Computed values

## GeSi5 [Imm2], at 4 GPa
PET-OMat-S (machine-learned potential) results
remark: without LO-TO splitting
highest-frequency Γ mode without LO–TO splitting: 519 cm-1

## ordered Mg0.5Zn0.5Se [R3m]
LDA results
cell volume per atom: 24.0 Å3/atom